CoCp(CO)2 adsorbed on fluorinated α-Al2O3(0001), with 15.3 bridging F per nm², molecular adsorption, coverage 0.73 nm⁻² | ωB97M-V//r2SCAN+rVV10 (remark: not checked against measurements) | E$_{ad}$ (negative values indicate attraction to the surface): -0.51 eV
amorphous InGaZnO4 (cooled at 3 K/ps), O atom (bonded to 2 In, 1 Ga and 1 Zn; 3.35 Å from the defect) at an O vacancy (charge 0; the missing O was bonded to 1 In, 1 Ga and 1 Zn; nearest metals Ga at 1.5 Å, Zn at 1.8 Å, In at 1.8 Å, In at 3.4 Å and Zn at 3.4 Å) | HSE06 on r2SCAN geometries (remark: such values missed their lab check; a learned potential made the glass) | NQCC C_Q for ¹⁷O: 3.22 MHz
germanium, tin–nitrogen complex (SnGe–NGe), at the measured lattice, charge -1, atom: N with 2 Ge at 1.91 Å and 1 Sn at 2.14 Å, part of the defect | r2SCAN ΔSCF (remark: such values missed their lab check; one k-point can split like atoms by about 0.3 eV) | N 1s core-level shift with respect to N_Ge in the -1 charge state: -0.34 eV | initial-state contribution to the N 1s core-level shift relative to substitutional N on the Ge site in charge state -1: -0.30 eV | final-state component of the N 1s CLS (vs. N_Ge with q = -1): -0.04 eV
oxygen vacancy (V_O) in amorphous indium gallium oxide with In:Ga = 1:1, sample #3, 180 atoms | HSE06 (relaxed in HSE06) + transition-state theory with r2SCAN prefactors (remark: a learned potential made the glass; not checked against measurements; corrected for the glass's own relaxation) | activation energy of the defect's diffusivity at charge +2, 100 to 400 °C: 1.69 eV | lg(D$_0$ / cm² s⁻¹), charge state +2, Arrhenius fit over 100–400 °C: -1.7
HfCl$_4$ adsorbed at the bare (110) facet of GaAs, molecular adsorption, coverage 0.74 nm⁻² | r2SCAN+rVV10 | net Bader charge of the adsorbate: -0.13 e | vacuum level shift upon adsorption: 0.50 eV
a-SiO$_2$ (4.1 OH/nm²), C atom (in C3H6O; bonded to 3 H and C; C-C 1.52 Å) of reacted acetone (inserted into a surface Si-O bond), areal coverage of 0.69 per square nanometer | PBEsol ΔSCF on r2SCAN+rVV10 geometries (remark: not checked against measurements; one small patch, and a learned potential made the glass; the surface is metastable, as it has a lower form; other products may be lower) | core-level C 1s binding-energy shift (relative to C bonded to 3 H and C in gaseous acetone): -0.42 eV
the gas-phase reaction Se(NEtMe)2 → SeH(NEtMe) + MeN=CHMe | ωB97M-V//PBE0-D3(BJ) (remark: not checked against measurements) | ΔH$_{rxn}$ at 298 K: 30.9 kJ/mol | ΔG (298 K, 1 bar): -23 kJ/mol | ΔG (500 K, 1 bar): -63 kJ/mol | ΔG (700 K, 1 bar): -103 kJ/mol
monoclinic hafnium dioxide, fluorine on the oxygen site (FO), charge 0, spin 1/2, on the O site with 3 Hf at a mean 2.08 Å, about C1 symmetry, nucleus: F with 3 Hf at 2.18 to 2.26 Å and 1 O at 2.48 Å, part of the defect, 2.21 Å from the atom with the most spin | HSE06 (remark: in a test radical the isotropic part was over 25% off the all-electron value) | isotropic ¹⁹F hyperfine coupling constant: 11.9 MHz | axial component b of the fluorine-19 hyperfine interaction (A∥ = a$_{iso}$ + 2b): 5.07 MHz
gas-phase reaction Ru(chd)(CO)2 + SiH3NHSiH3 → RuH(N(SiH3)2)(chd)(CO)2, second reactant: a molecular model of an imide bridge; surface modeled: silicon nitride; chd: 1,3-cyclohexadiene | r2SCAN-D4//ωB97X-D3(BJ) (remark: not checked against measurements; the new group bends back onto the metal, which a surface may not allow; a species has a lower, rearranged form) | Δ$_r$H(298 K): -20.3 kJ/mol
c-boron nitride, tungsten on the boron site (WB), neutral charge state with 1 unpaired electron | r2SCAN (remark: the force constants are rough) | W self-force constant along the softest principal axis: 35.7 eV/Å² | on-site force constant of W along the intermediate principal axis: 35.9 eV/Å² | on-site force constant of W along the stiffest direction: 45.7 eV/Å²
wurtzite Ga0.75Sc0.25N with Al on 8.33% of the cation sites, stress-free, one quasi-random Ga32Sc12Al4N48 cell, uniform polarization reversal through the layered hexagonal structure | r2SCAN (remark: the same calculation in r2SCAN+rVV10 missed its lab check; real films switch at far lower fields) | forward-switching intrinsic E$_c$, from the steepest gradient of the energy–polarization path: 26.2 MV/cm | intrinsic coercive field for backward switching, from the steepest slope of the energy path: 26.3 MV/cm
amorphous Ga$_2$O$_3$ (a-Ga$_2$O$_3$), O atom (bonded to 3 Ga; to 4 Ga without the defect; 3.07 Å from the defect) at interstitial H (charge +1; as a hydroxyl; nearest metals Ga at 2.2 Å, Ga at 2.3 Å, Ga at 2.6 Å, Ga at 2.9 Å and Ga at 2.9 Å) | r2SCAN (remark: such values missed their lab check; a learned potential made the glass; includes a lasting rearrangement of the glass) | NQCC C_Q for ¹⁷O: 3.25 MHz | η$_Q$: 0.40
rock salt ZnO with Mg on 50% of the cation sites, stress-free, one quasi-random Zn24Mg24O48 cell | HSE06 on r2SCAN+rVV10 geometries (remark: not checked against measurements) | E$_{VBM}$ − E$_{VBM}$(wurtzite), aligned at the anions: 0.35 eV | conduction band minimum relative to that of the wurtzite phase, anion-aligned: 0.89 eV
ruthenium aluminide in Pm$\bar{3}$m, cubic, He trapped at a vacancy of Ru, He coordinated by 8 Al and 6 Ru, vacancy formation energy included, He referenced to He gas and removed Ru to elemental Ru | PBEsol on rescaled r2SCAN geometries (remark: not checked against measurements) | energy of solution ΔE$_{sol}$ (ZPE not included): 3.19 eV | solution energy with zero-point vibrational energy (ZPVE) evaluated at the r2SCAN level: 3.28 eV
H/Si(100) at a coverage of 13.5 nm⁻² (substrate initially bare with p(2×2) buckled dimers), recoil ejection of SiH3 from the surface, COM kick to SiH$_3$ along the outward normal, 1 Si-Si bond to slab, group's Si at depth 0.90 Å from topmost atom, A$_{cell}$ = 1.18 nm², T = 0 K | r2SCAN | length of its Si-Si bond to the surface (before the kick): 2.35 Å | mean Si-H bond length within the group (before the kick): 1.48 Å | total Bader charge of the group before recoil: 0.07 e
bare TiN(100), surface Ti atom (bonded to 5 N, and to F of the adsorbate; 0.1 Å below the adsorbate-free surface's top heavy atom) beside reacted hexafluoroacetylacetone (enol) (split into C5H2F5O2 (on Ti) and F (on Ti)), coverage 0.86 per nm² | RPBE ΔSCF on r2SCAN+rVV10 geometries (remark: its lab check passed, but had no case like this; other products may be lower) | ΔBE(Ti 2p3/2) vs. the substrate peak: 0.11 eV
monolayer MoS$_2$ capped with amorphous Al$_2$O$_3$, O atom (bonded to 4 Al at 1.90 to 1.96 Å; 6.5 Å into the amorphous Al2O3 from the interface) in a stack | HSE06 on HSE06+D3(BJ) geometries (remark: one small model of the interface) | IAO-derived net atomic charge q(O) in the ground state: -0.85 e
cubic scandium(III) oxide, vacancy–vacancy complex (VSc–VO), Sc site (6 × O, 2.08–2.16 Å), q = -1 | r2SCAN (remark: such values missed their lab check, which had only other elements) | initial-state Sc 2p core-level binding energy shift relative to the pristine crystal for an atom 4.1 Å from the defect center: -0.75 eV
molecular O$_2$ trapped interstitially in an amorphous In/Ga/Zn oxide, In:Ga:Zn = 3:1:2, at a void-edge site hosting molecular O$_2$ (S = 1) at q = 0, neither O coordinated to a metal, E$_F$ = E$_C$, O$_2$ gas reference | HISS (remark: a learned potential made the glass; not checked against measurements, and a related check on crystals missed; without dispersion; one site in one model; includes a lasting rearrangement of the glass) | E$_{form}$, charge state -2: -1.35 eV
nickel monosilicide in Pnma, orthorhombic, gold on the silicon site (AuSi), rich limits from the elemental reference phases or the onset of spontaneous vacancy formation, neglecting secondary compound phases | optB86b-vdW on r2SCAN geometries (remark: not checked against measurements) | Au impurity formation energy in the Ni-rich limit, referenced to bulk Au: 0.50 eV | Au impurity formation energy in the Si-rich limit, referenced to bulk Au: 1.48 eV
gaseous PbOCl, name: chlorooxolead | binary-encounter-Bethe (BEB) theory on Hartree-Fock orbitals with an ωB97M-V threshold (remark: not checked against measurements; too low, as an outer core shell is left out) | total electron-impact ionization cross section at 12 eV: 0.176 Å² | total electron-impact ionization cross section at 15 eV: 1.34 Å² | total electron-impact ionization cross section at 20 eV: 3.31 Å² | total electron-impact ionization cross section at 30 eV: 5.87 Å² | total electron-impact ionization cross section at 50 eV: 7.84 Å² | total electron-impact ionization cross section at 70 eV: 8.18 Å²
AlMe2Cl adsorbed on Mo(110), with half a layer of O in threefold hollows (2×1), coverage 0.89 per nm², reacted: split into AlCH3Cl (on Mo and O) and CH3 (on Mo), 1 Al-C bond opened | rev-vdW-DF2 (remark: not checked against measurements; counts from the monomer, though the vapour can be largely dimers; other products may be lower) | reactive adsorption energy E$_{ads}$ vs. gas-phase adsorbate (more negative = stronger binding): -2.41 eV
gas-phase dissociative electron attachment e⁻ + InBr3(SMe2) → InBr2(SMe2)⁻ + Br | r2SCAN-D4//ωB97X-D3(BJ) (remark: not checked against measurements) | 0 K thermochemical threshold energy: 0.65 eV
Ag$_2$LaSi$_2$ in I4/mmm, tetragonal, cell and coordinates from the r²SCAN meta-GGA | r2SCAN + Boltzmann transport with a constant relaxation time (remark: this method missed its lab check on Hall coefficients for a constant mean free path) | ordinary low-field Hall coefficient R$_H$ for B ∥ a at 295 K (negative for electrons): 2.16 ×10⁻¹⁰ m³/C | low-field ordinary R$_H$ (295 K, H ∥ c): -0.043 ×10⁻¹⁰ m³/C | ordinary R$_H$ at 295 K (low-field limit, directional average, negative if electron-like): 1.43 ×10⁻¹⁰ m³/C